{"formula": "ZrSi2-type HfSi2", "xc": "Ziman's formula (on r²SCAN's electron-phonon coupling, with PBEsol's spin-orbit correction)", "rise of the phonon-limited resistivity with temperature at 300 K in r2SCAN, with any correction for spin-orbit coupling [% per K]": 0.402}